AsCr3 [Pm-3n] by LDA → average DOS within approximately ±0.2 eV of the Fermi level 0.767 states/eV per atom
CuPt5Si [P4/mmm], with the lattice vectors of Pt5AgSi by r2SCAN+SOC → average DOS within approximately ±0.2 eV of the Fermi level 0.730 states/eV per atom